First-principles data

* hydroxylated m-ZrO2(-111) at a bridging OH coverage of 4.5 nm⁻², Cl atom (bonded to Zr of the surface; accepting 2 H bonds from O) of reacted HCl (split into Cl (on Zr) and H (on O)), 0.75 nm⁻² coverage: r2SCAN ΔSCF on r2SCAN+rVV10 geometries (remark: its lab check passed, but had no case like this; other products may be lower) core-level Cl 2p3/2 binding energy (from the vacuum level of the adsorbate-free surface, calibrated to one measured line) 202.89 eV